Computed values

wurtzite ZnO with In on 8.33% of the cation sites and compensating vacancies on 4.17% of the cation sites, stress-free, one quasi-random Zn42In4O48 cell, single domain by GGA-PBEsol (remark: the same calculation in r2SCAN+rVV10 missed its lab check; the gap is narrow, which makes responses unsure) => piezoelectric constant d33 31.2 pm/V, piezoelectric constant d31 -11.6 pm/V, piezoelectric constant d15 -12.6 pm/V, piezoelectric constant d33,f of a clamped film (along c) 16.26 pm/V
Pca2₁ ZrO2 with Ge on 6.25% and Ce on 6.25% of the cation sites, zero external stress, one Zr28Ge2Ce2O64 SQS supercell, one domain, index 1 for the long axis and 3 for the polar axis, pointing along P relative to fluorite by DFT-LDA (remark: not checked against measurements; uncertain, as one strain is very soft) => piezoelectric constant d33 -8.6 pm/V, piezoelectric constant d31 5.0 pm/V, piezoelectric constant d32 -7.2 pm/V, piezoelectric constant d15 -3.7 pm/V, piezoelectric constant d24 22.7 pm/V
cation–anion codoped Pca2₁ HfO2 (Sc on 6.25% of cation sites, H on 3.12% of anion sites), zero external stress, one Hf30Sc2O62H2 SQS supercell, one domain, index 1 for the long axis and 3 for the polar axis, pointing along P relative to fluorite by HSE (remark: not checked against measurements) => piezoelectric constant d33 -1.4 pm/V, piezoelectric constant d31 -3.7 pm/V, piezoelectric constant d32 -1.6 pm/V, piezoelectric constant d15 -3.4 pm/V, piezoelectric constant d24 4.8 pm/V, piezoelectric constant d33,f of a clamped film (along c) -2.83 pm/V